Computed values

r2SCAN on HSE06 geometries predicts that a ruthenium interstitial (Ru_i) in α-aluminium oxide (charge -1, spin 1/2, about C1 symmetry, nucleus: Al with 6 O at 1.86 to 2.05 Å, 2.88 Å from the atom with the most spin) (remark: this charge is never the stable one; the isotropic part lacks core polarization) has a ²⁷Al isotropic hyperfine coupling constant of -10.6 MHz and a ²⁷Al anisotropic hyperfine constant b (A∥ = a + 2b) of 1.20 MHz.

DD-PBE0 on HSE06 geometries gives Ca on Al's site next to Hf on Al's site in wurtzite AlN [P63mc] (charge -1, spin 1/2, about C1 symmetry, nucleus: Al with 4 N at 1.80 to 1.91 Å, 5.44 Å from the atom with the most spin) (remark: the isotropic part lacks core polarization) a ²⁷Al isotropic hyperfine coupling constant of 29.8 MHz and a ²⁷Al anisotropic hyperfine constant b (A∥ = a + 2b) of 1.21 MHz.